Crystal; Symmetry; Functional; Result
Al5 Co2 Ru3; C2/m; PET-OMat-S (machine-learned potential); "Voigt–Reuss–Hill shear modulus 106.7 GPa; VRH-averaged elastic modulus E 268.9 GPa; ν (Hill average) 0.260; polycrystalline longitudinal elastic wave velocity v_l 6.765 km/s; S-wave velocity of the polycrystalline material 3.855 km/s; Debye temperature Θ_D from the average sound velocity 544.5 K"
Cu2Ga2S3Se; C2; PET-OMAD-S+D3(BJ) (machine-learned potential); "Voigt–Reuss–Hill shear modulus 31.88 GPa; VRH-averaged elastic modulus E 85.18 GPa"